First-principles data

Q: What does hybrid DFT (HSE06) give for Cr3 K1 O5 in C2/m?
A: The calculated band gap is 4.2 eV.

Task: estimate the hybrid DFT (HSE06) result for Ag1 Ce1 Cl8 K2 in P-1.
Answer: calculated band gap 1.6 eV

Q: What does hybrid DFT (HSE06) give for Cl8 Eu1 Fe2 in P2/c?
A: The calculated band gap is 1.2 eV.

Q: What does hybrid DFT (HSE06) give for yavapaiite-type BaZr(PO4)2?
A: The calculated band gap is 6.2 eV.